First-principles data

## hydroxylated rutile SnO2(110), with 4.7 terminal OH and 4.7 bridging OH per nm², Sn atom (in C4H12N2Sn; bonded to 2 N, and to 2 O of the surface) of the adsorbed product of the step O-H* + O-Sn(NMe2)3* → (O)2Sn(NMe2)2* + HNMe2 (earlier: Sn(NMe2)4 binds at O-H and loses NMe2 as HNMe2), coverage 0.78 per nm²
r²SCAN+rVV10 results
remark: the product may have lower forms
Sn-N bond length (min): 2.01 Å
maximum Sn–N bond length: 2.09 Å
shortest Sn–O bond length to the surface: 1.93 Å
distance from Sn to the farthest surface O atom bonded to it: 2.02 Å
z coordinate relative to the highest non-hydrogen atom of the slab without adsorbate: 0.8 Å